Compound & Symmetry & System & Functional & Remark & E_vac − E_CBM [eV] & measured \\
\hline
silicon monophosphide (SiP) & - & sheet & PBE+D3(BJ) & - & 4.1 & - \\
ZrS2 & P21/c & (010) surface, 12.7 Å film & PBE & - & 3.4 & - \\
hexagonal gallium monotelluride & - & sheet, 1-layer & PBE & - & 3.5 & - \\
boron nitride (BN) & P-6m2 & sheet, 2-layer-thick film & vdW-DF-cx & doubtful & 1.7 & BN (cubic, F-43m): electron affinity = -0.3 eV \\
Al2NP (11-20) & P3m1 & t_film = 8.7 Å & HSE06 & - & 3.5 & - \\
gallium aluminum arsenide Ga2AlAs3 & Imm2 & (010) surface, t_film = 12.1 Å & PBE0@PBE & - & 3.6 & - \\
α-tin(II) oxide & - & sheet, 5-layer-thick film & rVV10 & - & 4.2 & SnO (P4/nmm): electron affinity = 3.8 eV (printed film about 4 nm thick, UPS) \\
zirconium trisulphide (ZrS3) & - & sheet & LDA & - & 5.1 & - \\
Mg2Pt3O8 & R-3m & (0001) surface, 9.7 Å film & HSE06@PBE & - & 4.8 & - \\
Zr3S4Se2 & C2/m & sheet, 2-layer-thick film & LDA & - & 5.6 & - \\
yttrium scandium indium nitride YSc2InN4 & I-4m2 & (100) surface, t_film = 6.9 Å & PBEsol & - & 2.9 & - \\
t-zirconium(IV) oxide (100) & - & t_film = 5.4 Å & revTPSS & - & 2.1 & ZrO2 (phase not stated): electron affinity = 2.5 eV \\
Pb2SSe (110) & P4/mmm & t_film = 11.9 Å & LDA & - & 3.7 & - \\
dibismuth tritelluride (Bi2Te3) & R-3m & sheet, 3-layer-thick film & PBE+D3(BJ) & - & 4.5 & Bi2Te3 (R-3m): electron affinity = 5.2 eV \\
zinc-blende gallium monoarsenide (110) & - & t_film = 6.0 Å & r2SCAN & - & 4.8 & electron affinity = 4.07 eV (single crystal, (110) face, photoelectric threshold minus gap) \\
MgZnBrCl3 & - & sheet & HSE03 & - & 2.8 & - \\